Calculated properties

At the transition-state theory on optB88-vdW//r2SCAN+rVV10 level, tetrakis(dimethylamido)hafnium adsorbed on a full inhibitor layer of 1-octanethiol (bound by OctSH + OH* → C8H17S* + H2O; 4.2 per nm²) on amorphous HfO2 with 6.7 OH per nm² (1.19 nm² cell, gas at 10 Pa) (remark: not checked against measurements; one patch of a glass that a learned potential made; with estimated vibrations) shows a base-10 logarithm of the equilibrium fractional coverage of the intact adsorbate at 250 °C, without reactions of -7.4.
According to transition-state theory on HSE06-D3(BJ)//r2SCAN+rVV10, H2 adsorbed on a full inhibitor layer of dichlorodimethylsilane (bound by SiMe2Cl2 + H* → SiC2H6Cl* + HCl; 2.8 per nm²) on amorphous SiO$_2$ surface with an OH density of 4.1 nm⁻² (A = 1.45 nm², P = 10 Pa) (remark: r2SCAN+rVV10 missed its lab check on layers' densities and losses; one patch of a glass that a learned potential made; the slab has a lower form) has a base-10 logarithm of the equilibrium fractional coverage of the intact adsorbate at 250 °C, without reactions of -7.5.